| crystal | symmetry | functional | modulus of rigidity [GPa] | E-modulus [GPa] |
|---|---|---|---|---|
| La4ScTe5 | R-3m, no. 166 | r²SCAN | 24 | 64 |
| Ni5SiB | P4/mmm, no. 123 | r²SCAN | 98 | 258 |
| LaRuSiN | P4/nmm, no. 129 | r²SCAN | 36 | 93 |
| FeZr11Sn4O32 | P1, no. 1 | r²SCAN | 82 | 216 |
| magnesium telluromolybdate (MgMoTeO6) | P21212, no. 18 | r²SCAN+rVV10 | 37 | 94 |
| Pd5B | C2/m, no. 12 | r²SCAN | 42 | 116 |
| CsNa2F3 | Immm, no. 71 | r²SCAN+rVV10 | 19 | 49 |
| Li6Cu7 | R-3m, no. 166 | r²SCAN | 28 | 72 |